Calculated properties

formula; case; theory; remark; σ_ion (total, electron impact, 10 eV) [Å²]; σ_ion (total, electron impact, 12 eV) [Å²]; σ_ion (total, electron impact, 15 eV) [Å²]; σ_ion (total, electron impact, 20 eV) [Å²]; σ_ion (total, electron impact, 30 eV) [Å²]; σ_ion (total, electron impact, 50 eV) [Å²]
gaseous WH2; name: tungsten dihydride; binary-encounter-Bethe (BEB) theory on G0W0 levels//ωB97X-D3(BJ); not checked against measurements; 0.561; 1.44; 3.05; 5.00; 7.00; 7.99